DFT results

InGaN$_2$ (space group P3m1), -1% strain applied along the [11$\bar{2}$0] axis; DFT (PBEsol); volume 13 Å³ per atom